{"formula": "H at the Σ9 (221)[1-10] symmetric tilt grain boundary in fcc Rh", "case": "most stable interstitial site, one solute atom per 0.87 nm²", "xc": "DFT-r2SCAN", "remark": "this method missed its lab check", "segregation energy from an interstitial site in bulk Rh (negative if bound) [eV]": -0.34}